First-principles data

Within r²SCAN+rVV10, a 2-atom Sb nanocluster on the (101) face of α-cristobalite SiO2 carrying 2.4 Me3SiO groups/nm² and 2.4 OH groups/nm² (non-reacted adsorption configuration) (remark: this method missed its lab check; may include a change of the surface itself; an atom lies within the surface) is found to have an energy of the heaped or upright form less the flat-lying form of -0.08 eV.